[DFT-PBEsol] GaLaZn in P63mc, hexagonal: E_f = -0.55 eV atom⁻¹
[DFT-PBE] Σ3(112) boundary of Ta containing two C solutes: specific grain-boundary energy = -0.421 J m-2, solute segregation energy = -0.562 eV per solute, embrittling potency ΔE_emb = -0.526 eV per solute, ΔE_seg of the most weakly bound solute = -0.692 eV
[DFT-r2SCAN] B2Ni9Si4 in I-42m, tetragonal: calculated energy gap = 0.00 eV
[r2SCAN+rVV10] AgF8Sb in P-1, triclinic: net magnetic moment μ = 0.00 μB per atom